Within PET-OMAD-S (machine-learned potential), monoclinic Ti2Zr4N3 [#8] is found to have a Voigt–Reuss–Hill shear modulus of 99.23 GPa, a Hill-averaged Young's modulus of 249.1 GPa, a Poisson's ratio (Hill) of 0.255, an isotropic aggregate VP of 6.826 km s⁻¹, a transverse sound velocity vt of the polycrystalline aggregate of 3.913 km s⁻¹ and a θD^el of 533.0 K. YRh2PtB [P4/mmm] was studied in PET-OMat-S (machine-learned potential), where its Voigt–Reuss–Hill shear modulus equals 69.43 GPa, its Hill-averaged Young's modulus equals 184.5 GPa, its elastic stiffness c11 equals 292.3 GPa, its elastic stiffness c12 equals 128.6 GPa, its elastic stiffness c13 equals 112.5 GPa and its elastic stiffness c33 equals 325.8 GPa. Within PET-OMAD-S (machine-learned potential), cubic TiCuRhGa [#216] is found to have a Voigt–Reuss–Hill shear modulus of 30.66 GPa, a Hill-averaged Young's modulus of 86.70 GPa, an elastic stiffness c11 of 242.7 GPa, an elastic stiffness c12 of 95.92 GPa, an elastic stiffness c13 of 163.6 GPa and an elastic stiffness c33 of 176.3 GPa. rhombohedral Cs3AuSeS [#161] was studied in PET-OMAD-S (machine-learned potential), where its Voigt–Reuss–Hill shear modulus equals 5.29 GPa, its Hill-averaged Young's modulus equals 14.31 GPa, its elastic stiffness c11 equals 22.85 GPa, its elastic stiffness c12 equals 13.49 GPa, its elastic stiffness c13 equals 11.67 GPa and its elastic stiffness c33 equals 25.38 GPa.